First-principles data

compound, symmetry, case, functional, remark, result
cubic ZrRuCoGa, #216, -, PET-OMat-S (machine-learned potential), -, lowest zone-center optical phonon frequency (negative if imaginary) 181.3 cm⁻¹
tetragonal MgTiNi, #129, -, PET-OMat-S (machine-learned potential), -, lowest zone-center optical phonon frequency (negative if imaginary) 104.2 cm⁻¹
hexagonal Mg6CuGa2, #189, "neutral Mg monovacancy (V(Mg)) (12-fold site), 27-atom cell, from the pure elements", DFT-HSE06, doubtful: it includes the strain energy of another functional's geometry, defect formation enthalpy ΔHf 0.96 eV
orthorhombic TaIr, #51, "Cu substitutional on Ta (Cu(Ta)) (site 2 of 2), 1 in 12", SG4, -, electronic DOS in a window of about ±0.4 eV centered on the Fermi energy 0.709 states/eV per atom
Cu8Li3Zn3, C2/m, -, DFT-PBEsol, -, polycrystalline longitudinal elastic wave velocity vl 4.824 km/s; aggregate shear-wave velocity VS 2.516 km/s; ΘD (elastic) 367.6 K
tetragonal ZrTi4Co(110), #123, 4.2 Å film, DFT-PBEsol, doubtful, maximum spin magnetic moment on a single atom 0.000 Bohr magnetons
stannite Cu2CdSnTe4, -, "Ti substitutional on Cd (Ti(Cd)), 1 in 4", DFT-r2SCAN, "doubtful: the moment doesn't fit the electron count, so bands are partly filled on this k-mesh", cell spin magnetic moment 0.518 Bohr magnetons; maximum spin magnetic moment on a single atom 0.680 Bohr magnetons
orthorhombic NbCoAl(100), #62, 12.1 Å film, N12, -, WF 3.98 eV
ScCo4Sb2, P42/mnm, "(100) surface, 7.3 Å film", DFT-HSE06, doubtful: it includes the strain energy of another functional's geometry, γ_surf 0.91 J/m^2
tetragonal Ba2TlNbO6, #87, "Hg substitutional on Tl (Hg(Tl)), 1 in 4", DFT-PBEsol, doubtful, theoretical largest gap near EF 1.499 eV
tetragonal Cs2ThIBr5, #107, -, BEEF-vdW, -, energy relative to the composition-weighted average of Cs2ThI6 and Cs2ThBr6 in their Fm-3m forms 3.010 meV atom⁻¹
orthorhombic Mn5Fe3, #65, "neutral N interstitial defect (N(i)), 32-atom cell", DFT-HSE06, doubtful: the result may owe much to the strain of another method's geometry, cell spin magnetic moment 108.4 Bohr magnetons; maximum spin magnetic moment on a single atom 3.777 Bohr magnetons